According to PBEsol, the interfacial B interstitial in the coincidence cell of tetragonal WSi2(110) on Ta-terminated WC-type TaN(0001) (interfacial solute density of one atom per 0.71 nm², 4:9 surface cells in coincidence at 0.2°, TaN side strained by 3.1% and 2.3%) (remark: not checked against measurements; an idealized interface, with no sites tried inside the TaN) has a minimum segregation energy over all sites, referenced to an interstitial site in bulk WSi2 (negative = attractive) of -2.41 eV. According to RPBE, interstitial B at the (112)[1-10] symmetric tilt grain boundary in C11b WSi2 (one solute atom per 0.82 nm²) (remark: not checked against measurements) has a minimum segregation energy over all sites, referenced to an interstitial site in bulk WSi2 (negative = attractive) of -1.88 eV.